Calculated properties

Na2TlPS4 in I-42m, (100) surface, 14.1 Å film
functional: PBEsol
E_vac − E_CBM: 3.29 eV

Cl2PtS2 in C2/m, isolated sheet, 1L
functional: vdW-DF2
E_vac − E_CBM: 6.33 eV

AlBNP in Pmc2_1
functional: LDA
theoretical largest spacing between adjacent energy levels near the Fermi level: 0.842 eV
theoretical E_gap (HOMO-LUMO): 0.842 eV

FHK2 in R-3m
functional: HSE06
theoretical Eg (direct): 5.606 eV
direction-averaged hole mass mh (harmonic mean): 3.878 m₀

ordered Cd0.5Zn0.5O(010) surface in Pna2_1, film thickness 3.4 Å
functional: HSE06
ionization energy: 7.03 eV

FrPbSb in C2/m, Bi substituting for Sb, 1 in 12
functional: BEEF-vdW
remark: doubtful: it includes the strain energy of another functional's geometry
energy of substitution: 0.17 eV

Ag5Ca2Zn5 in Pmmm, V_Ca^0 (next to 10 Ag and 8 Zn), 24-site supercell, all Δμ = 0 relative to the elemental phases
functional: HSE06
remark: doubtful: it includes the strain energy of another functional's geometry
E_form: 2.44 eV

ordered Zr0.5Ti0.5Ge2 in F222
functional: PBEsol
mean atomic volume: 16.6 Å3/atom

Cr3W in C2/m
functional: r2SCAN
mean atomic volume: 12.5 Å3/atom

CaF6InV in P312, F_i^0, 27 atoms/cell
functional: PBEsol
cell spin magnetic moment: 5 Bohr magnetons
highest spin magnetic moment among all atomic sites: 1.353 Bohr magnetons

Al2Se4Te in I4/m, P_Se, 1 in every 16 substituted
functional: HSE06
remark: doubtful: it includes the strain energy of another functional's geometry
energy of substitution: 2.04 eV

SiGe in Fmmm, (110) surface, 12.7 Å film, hydrogen-capped
functional: HSE06
theoretical Eg (direct): 1.581 eV